{"compound": "Fe₃IrSi₄", "space_group": "R3, rhombohedral", "method": "DFT (r2SCAN)", "nearest-neighbour Fe–Si distance [Å]": 2.30, "nearest-neighbour Ir–Si distance [Å]": 2.38}
{"compound": "BaYPd10", "space_group": "Pmmm", "method": "DFT (r2SCAN)", "smallest palladium–palladium separation d_min [Å]": 2.63, "nearest-neighbour Y–Pd distance [Å]": 2.92, "nearest-neighbour Ba–Pd distance [Å]": 3.19}